Calculations on ZnCu2I4 (I-42m, tetragonal) with PBEsol yield a bulk modulus K of 24 GPa. With r2SCAN, we obtain for the NiPt2W (100) surface (I4/mmm, tetragonal) (film thickness 5.7 Å) a surface energy of 2.78 J m⁻².